DFT results

Formula & Symmetry & Functional & Remark & net magnetization [μB per atom] \\
\hline
Ti$_{2}$Pt$_{3}$AlGe$_{3}$ & P3m1, trigonal & r²SCAN & - & 0.00 \\
Co$_{4}$GeP$_{3}$ & P2$_{1}$/m, monoclinic & r²SCAN & the magnetic order is undecided & 0.06 \\
SnTa2O6 & C2/c & r2SCANh & - & 0.00 \\
NdMg$_{2}$SbO$_{6}$ & R$\bar{3}$, rhombohedral & r²SCAN & 4f moments left out & 0.00 \\
CaSc$_{2}$S$_{4}$ & Pnma, orthorhombic & r²SCAN & - & 0.00 \\
Ba$_{3}$GeO & R$\bar{3}$, rhombohedral & r2SCAN+rVV10 & - & 0.00 \\
chalcopyrite copper aluminum disulfide & - & r²SCAN & - & 0.00 \\
La16NiAu23Al7At & P1 & r²SCAN & - & 0.00 \\
Rh$_{3}$In$_{3}$Sn & P2$_{1}$/m, monoclinic & r²SCAN & - & 0.00 \\
Cu7Zr16N16Se12 & R3m & r²SCAN & - & 0.00 \\
CsCdSb & P4/nmm, tetragonal & r2SCAN+rVV10 & - & 0.00 \\
Hf$_{6}$Zn$_{6}$N & Fd$\bar{3}$m, cubic & r²SCAN & the magnetic order is undecided & 0.10 \\
Ag$_{47}$S$_{24}$I & P2/m, monoclinic & r2SCANh & - & 0.00 \\
CsHfAsSe & P2$_{1}$/m, monoclinic & r²SCAN & - & 0.00 \\
B$_{10}$O$_{9}$N$_{4}$ & P$\bar{6}$, hexagonal & r²SCAN & - & 0.00 \\
copper bismuth oxide (Bi$_{2}$CuO$_{4}$) & P4$_{2}$/mbc, tetragonal & r²SCAN & - & 0.00 \\